First-principles data

AlPt$_{2}$SiSr (I$\bar{4}$m2) | MACE-MPA-0 (machine-learned potential) | formation energy per atom -0.9 eV per atom
HfMgN$_{4}$Sc$_{2}$ (P2/m), +3% uniaxial strain along [100] | HISS+SOC | cell volume per atom 11 Å³ per atom
wurtzite AlN (P63mc), -2.25% biaxial strain in the (11-20) plane, other dimensions held | r2SCAN | strain energy per atom 17.01 meV per atom | mean in-plane stress (negative in compression) -12.09 GPa
AgAl$_{4}$Mg (C2/m), +1.6% biaxial strain in the (001) plane | HSE06 | density of states within about 0.2 eV of the Fermi energy 0.283 states/eV per atom | mean in-plane stress (negative in compression) 1.523 GPa
Hg$_{2}$Mg$_{2}$Se$_{3}$Te (P3m1) | evGW@r2SCAN | calculated energy gap 0.9 eV
KHS (potassium hydrosulfide) (P1) | PET-MAD-S 1.6+D3(BJ) (machine-learned potential) | largest normal-mode wavenumber at the simulation cell's Brillouin-zone center 4329 cm^-1
BiSbSeTe$_{2}$ (P2/m) | LDA | Voigt–Reuss–Hill shear modulus 24.35 GPa | Young's modulus (Voigt–Reuss–Hill average) 60.68 GPa | VRH Poisson's ratio 0.246
Ba2TiOS3 (Immm) | DD-PBE0 | calculated minimum direct band gap 1.702 eV